{"compound": "TaNb5Mo6Al4", "space_group": "C2", "system": "+1.2% biaxial strain in the (001) plane", "method": "r2SCAN meta-GGA", "remark": "doubtful", "density of states within about 0.4 eV of the Fermi level [states/eV per atom]": 0.806}
{"compound": "GaAl5PAs5", "space_group": "P3m1", "method": "DFT (PBE)", "density of states within about 0.4 eV of the Fermi level [states/eV per atom]": 0.280}
{"compound": "B7 N8 Sc1", "space_group": "Imm2, #44", "method": "vdW-DF2", "remark": "doubtful", "density of states within about 0.4 eV of the Fermi level [states/eV per atom]": 0.084}
{"compound": "Ba2YBiO6", "space_group": "P4/mmm", "system": "P4/mmm order with 33% unlike pairs", "method": "DFT (PBEsol)", "remark": "doubtful", "density of states within about 0.4 eV of the Fermi level [states/eV per atom]": 0.146}
{"compound": "Pd1 Se2", "space_group": "Pa-3, #205", "system": "+1.5% biaxial strain in the (001) plane", "method": "r2SCAN+rVV10", "density of states within about 0.4 eV of the Fermi level [states/eV per atom]": 0.555}
{"compound": "LiAgO", "space_group": "R3m", "method": "r2SCAN meta-GGA", "density of states within about 0.4 eV of the Fermi level [states/eV per atom]": 0.435}
{"compound": "TaNbSi2C4", "space_group": "P3m1", "system": "P3m1 order with 10% unlike pairs", "method": "r2SCAN meta-GGA", "density of states within about 0.4 eV of the Fermi level [states/eV per atom]": 0.257}
{"compound": "spinel MgTi2O4", "system": "-1.6% biaxial strain in the (001) plane", "method": "SCAN", "density of states within about 0.4 eV of the Fermi level [states/eV per atom]": 0.571}
{"compound": "S1 Te1 W1", "space_group": "Pm, #6", "system": "-3% uniaxial strain along [010], other dimensions held", "method": "r2SCAN meta-GGA", "density of states within about 0.4 eV of the Fermi level [states/eV per atom]": 0.259}
{"compound": "C12 In1 Li1", "space_group": "P6/mmm, #191", "method": "r2SCAN meta-GGA", "remark": "doubtful: it relaxed to a cell whose proportions differ from the given one's by over 8%", "density of states within about 0.4 eV of the Fermi level [states/eV per atom]": 0.217}
{"compound": "Hf2 N7 Ti5", "space_group": "Immm, #71", "system": "-1.2% biaxial strain in the (001) plane", "method": "DFT (PBEsol)", "density of states within about 0.4 eV of the Fermi level [states/eV per atom]": 0.378, "energy relative to the unstrained cell [meV/atom]": 5.563, "mean in-plane stress, positive in tension [GPa]": -7.308}
{"compound": "B5 Ga1 N5 P1", "space_group": "P3m1, #156", "method": "r2SCAN meta-GGA", "density of states within about 0.4 eV of the Fermi level [states/eV per atom]": 0.246}
{"compound": "Sm2Te3", "space_group": "Pnma", "method": "DFT-LDA", "density of states within about 0.4 eV of the Fermi level [states/eV per atom]": 2.855, "spin polarisation near the Fermi level [%]": 88.38, "largest spin moment on one atom [μB]": 5.471}
{"compound": "Hf3MoTi2N6", "space_group": "C2/m", "method": "DFT (PBEsol)", "density of states within about 0.4 eV of the Fermi level [states/eV per atom]": 0.422}
{"compound": "AlB5N6", "space_group": "P3m1", "method": "RPBE+D3", "density of states within about 0.4 eV of the Fermi level [states/eV per atom]": 0.118}
{"compound": "Cu5 W1", "space_group": "P6_322, #182", "system": "at 3 GPa", "method": "r2SCAN meta-GGA", "density of states within about 0.4 eV of the Fermi level [states/eV per atom]": 0.598}
{"compound": "fcc Sn", "method": "rVV10", "density of states within about 0.4 eV of the Fermi level [states/eV per atom]": 0.557, "energy relative to the β-tin structure [meV/atom]": 19.33}
{"compound": "S1 Se7 Sn1 W3", "space_group": "P3m1, #156", "method": "DFT (PBE)", "density of states within about 0.4 eV of the Fermi level [states/eV per atom]": 0.172}
{"compound": "C2 Rh6 S2 Sc1", "space_group": "Pm, #6", "system": "+1% biaxial strain in the (100) plane", "method": "DFT (PBE)", "density of states within about 0.4 eV of the Fermi level [states/eV per atom]": 0.631, "energy relative to the unstrained cell [meV/atom]": 1.369, "mean in-plane stress, positive in tension [GPa]": 1.388}
{"compound": "Cr2WHfN4", "space_group": "P3m1", "method": "r2SCAN meta-GGA", "remark": "doubtful", "density of states within about 0.4 eV of the Fermi level [states/eV per atom]": 0.542}
{"compound": "Co1 Zn1", "space_group": "P6/mmm, #191", "system": "spins ferromagnetic", "method": "DFT (PBE)", "density of states within about 0.4 eV of the Fermi level [states/eV per atom]": 0.769, "spin polarisation near the Fermi level [%]": -46.52, "largest spin moment on one atom [μB]": 1.363}
{"compound": "ordered ThPSe0.5S0.5", "space_group": "P2_1/m, #11", "system": "at 2 GPa", "method": "DFT (PBEsol)", "density of states within about 0.4 eV of the Fermi level [states/eV per atom]": 0.299}
{"compound": "SnGeTe4", "space_group": "Cmc21", "system": "+0.75% biaxial strain in the (010) plane", "method": "DFT-LDA", "density of states within about 0.4 eV of the Fermi level [states/eV per atom]": 0.423}
{"compound": "Pt5Ni3Ge2Si6", "space_group": "Pm", "system": "+2.25% uniaxial strain along [100], other dimensions held", "method": "r2SCAN meta-GGA", "density of states within about 0.4 eV of the Fermi level [states/eV per atom]": 0.292}